Simulation summary

hexagonal lanthanum oxide (space group P3̄m1, No. 164), Ge_La-Hᵢ, charge +1, spin 1/2, about Cs symmetry, nucleus: H with 1 O at 0.98 Å and 4 La at 2.88 to 2.91 Å, part of the defect, 2.31 Å from the atom with the most spin by HSE06 (remark: this charge is never the stable one) → smallest-magnitude principal value of the ¹H hyperfine tensor -15.9 MHz, median-magnitude eigenvalue of A(¹H) -16.2 MHz, ¹H A-tensor principal component of greatest magnitude 18.7 MHz